Simulation summary

lithium thiophosphate [I-42m]; DFT-r2SCAN; total (electronic + ionic) dielectric constant ε_0 for screening of a point charge 6.6
ferroelectric lithium tantalate [R3c]; DFT-r2SCAN; total (electronic + ionic) dielectric constant ε_0 for screening of a point charge 37.3
Sr2TaN3 [C2/c]; DFT-r2SCAN; total (electronic + ionic) dielectric constant ε_0 for screening of a point charge 14.1
RbGe3As3 [Pnma]; DFT-r2SCAN; total (electronic + ionic) dielectric constant ε_0 for screening of a point charge 11.2
CdBe4Te5 [I-4m2]; r²SCAN+rVV10; total (electronic + ionic) dielectric constant ε_0 for screening of a point charge 9.0
La3BiSe6 [Cmc21]; r²SCAN+rVV10; total (electronic + ionic) dielectric constant ε_0 for screening of a point charge 17.2
defect chalcopyrite mercury gallium telluride; r²SCAN+rVV10; total (electronic + ionic) dielectric constant ε_0 for screening of a point charge 13.8
half-Heusler YNiSb; DFT-r2SCAN; total (electronic + ionic) dielectric constant ε_0 for screening of a point charge 19.7